{"formula": "tetragonal germania", "case": "Ag_{Ge} defect, charge 0, spin 1/2, about D2h symmetry, nucleus: Ag with 6 O at 1.96 to 2.05 Å, part of the defect and with the most spin", "xc": "DD-PBE0 on HSE06 geometries", "remark": "transition-metal guests' couplings missed their lab check; the orbital term is left out, and may be large", "anisotropic ¹⁰⁷Ag hyperfine constant b (A∥ = a + 2b) [MHz]": -29.4}